{"formula": "Al2Pd9Nb", "sg": "P4/mmm", "case": "neutral Vac_{Pd} (site 2 of 4), 48-atom cell", "xc": "r2SCAN", "average outward displacement of the defect's nearest neighbors [Å]": -0.061, "maximum host-atom displacement Δr_max [Å]": 0.153}
{"formula": "Bi2GaZr6", "sg": "P-62m", "xc": "optPBE-vdW", "density of states N(E) averaged over approximately EF ± 0.2 eV [states/eV per atom]": 0.384}
{"formula": "AuAg2In", "sg": "P-3m1", "case": "(11-20) surface, 9.1 Å film", "xc": "r2SCAN", "density of states N(E) averaged over approximately EF ± 0.2 eV [states/eV per atom]": 0.314}
{"formula": "rock-salt cadmium sulfide", "case": "Ti_{Cd}, 1 in 27", "xc": "r²SCAN+rVV10", "remark": "doubtful: the moment doesn't fit the electron count, so bands are partly filled on this k-mesh", "M_tot per cell [μB]": 1.25, "maximum spin magnetic moment on a single atom [μB]": 1.054}